DFT results

Task: estimate the r2SCAN result for V2MoMn3B4 (Amm2).
Answer: 44 component of the elastic stiffness tensor in Voigt notation 183 GPa, 55 component of the elastic stiffness tensor in Voigt notation 217 GPa and 66 component of the elastic stiffness tensor in Voigt notation 240 GPa

Task: estimate the r2SCAN result for TiMoSi (Pnma).
Answer: optical absorption per unit volume of a small spherical particle in water between 400 and 700 nm 11 μm²/μm³ and optical absorption per unit volume of a small spherical particle in water between 700 and 1350 nm 4.4 μm²/μm³

Q: What does r2SCAN give for Sr3La3Si4 (Amm2)?
A: The mean Sr Bader volume is 22.3 Å3, the mean La Bader volume is 29.4 Å3 and the mean Si Bader volume is 34.5 Å3.

Q: What does r²SCAN+rVV10 give for C18H14ClN3O3 (P-1)?
A: The hole effective mass mh* at 17° from [100] is 8.5 m_0, the mh at 17° to the (001) plane normal is 26 m_0 and the effective hole mass at 17 degrees from the direction perpendicular to the a–c plane is 38 m_0.

Q: What does r²SCAN+rVV10 give for Na3Cr2VTe6 (C2/m)?
A: The V/N is 25.9 Å³/atom.

Q: What does r²SCAN+U give for Ba2MnO3 (C2/c)?
A: The Vzz(Mn) is -4.06 ×10²¹ V/m², the (Vxx − Vyy)/Vzz at the Mn site is 0.75, the Mn quadrupolar coupling constant CQ (absolute value) is 32.4 MHz and the position of the highest-frequency peak in the manganese NQR spectrum is 8.93 MHz.

Q: What does r2SCAN give for Pt4Ga3Al (R3)?
A: The shear modulus μ is 67.3 GPa, the modulus of elasticity in tension is 181 GPa, the Poisson's ratio is 0.35, the mass density is 14.3 g cm⁻³, the bulk modulus (K) is 197 GPa and the universal anisotropic index is 0.00.

Q: What does r2SCAN give for Ti5ZnBi3 (P6_3/mcm)?
A: The calculated bandgap energy is 0.00 eV.

Task: estimate the r2SCAN result for Sc2Al3Si2 (C2/m).
Answer: DOS(EF) 0.28 per eV per atom

Q: What does r2SCAN give for BaZn2Ge2 (I4/mmm)?
A: The number of electrons in occupied 5p states per Ba atom is 6.0, the Ba 5p-band center vs. EF (occupied states) is -13.85 eV, the number of electrons in occupied 3d states per Zn atom is 10, the Zn 3d-band center vs. EF (occupied states) is -7.72 eV, the number of electrons in occupied 4s states per Ge atom is 1.6 and the Ge 4s-band center vs. EF (occupied states) is -8.76 eV.

Q: What does r2SCAN give for La2Sn5 (Cmmm)?
A: The DOS(EF) is 0.37 per eV per atom.

Q: What does r²SCAN+rVV10 give for Ba2Pd3ZnSb4 (P-4m2)?
A: The number of electrons in occupied 5s states per Sb atom is 1.7, the Sb 5s-band center vs. EF (occupied states) is -9.51 eV, the number of electrons in occupied 5p states per Sb atom is 3.9 and the Sb 5p-band center vs. EF (occupied states) is -3.08 eV.

Q: What does r²SCAN+rVV10 shifted to the HSE06 gap give for CsRbSiTe3 (C2/m)?
A: The refractive index nb at 589 nm is 2.26, the refractive index n at 6° from [100] (λ = 589 nm) is 2.45 and the principal refractive index at 589 nm (axis nearly normal to the ab plane) is 2.52.

Task: estimate the r2SCAN result for Cs3P6N11 (P4_132).
Answer: nearest-neighbour bond length d(P–N) 1.59 Å and nearest-neighbour bond length d(Cs–N) 3.05 Å

Q: What does r²SCAN+rVV10 give for GeSiTe3 (P-31m)?
A: The DOS(EF) is 0.46 per eV per atom.

Task: estimate the r2SCAN result for ScZn4Ga (P6/mmm).
Answer: plasma energy ħω_p 6.34 eV, square root of the mean-square Fermi velocity 8.53 ×10⁵ m/s, bulk resistivity × electron mean free path 10.9 ×10⁻¹⁶ Ω m², lowest Drude plasma frequency 5.70 eV, maximum plasma frequency 7.46 eV and electrical resistivity times electron mean free path (ρ·λ) for transport along the best axis 8.77 ×10⁻¹⁶ Ω m²

Task: estimate the r2SCAN result for LaCuO3 (P2_1/c).
Answer: formation energy per atom -2.14 eV/atom

Q: What does r2SCAN give for BiCu3S3 (P2_12_12_1)?
A: The mh* along c is 0.65 m_0, the m*h,a is 1.5 m_0 and the hole effective mass along the b axis is 4.2 m_0.

Task: estimate the r²SCAN+rVV10 result for Sn2AsTe (R-3m).
Answer: optical absorption per unit volume of a small spherical particle in water between 400 and 700 nm 7.8 μm²/μm³ and optical absorption per unit volume of a small spherical particle in water between 700 and 1350 nm 3.4 μm²/μm³

Q: What does r2SCAN give for V2MnRu5 (I4/mmm) (remark: metallic, and in good metals electrons carry most of the heat)?
A: The Pugh ratio (K/G) is 2.96, the longitudinal sound velocity vL is 5.94 km/s, the vt is 2.87 km/s, the average sound velocity is 3.22 km/s, the Debye temperature is 404 K and the κL,min is 1.2 W m⁻¹ K⁻¹.

Q: What does HSE06 give for CaPd2Sb2 (I4/mmm)?
A: The calculated bandgap energy is 0.00 eV.

Task: estimate the r2SCAN result for WFe4Ru (F-43m).
Answer: electronic density of states N(EF) with SO coupling 1.02 per eV per atom and cohesive energy per atom with spin-orbit coupling (SOC) 5.22 eV/atom

Q: What does r2SCAN give for La2Pd6As (C2/m)?
A: The real part of the dielectric function at 633 nm is 1.9 and the dielectric loss factor ε″ at 633 nm wavelength is 16.

Q: What does HSE06 give for InB4O7 (Pmn2_1)?
A: The calculated bandgap energy is 1.74 eV.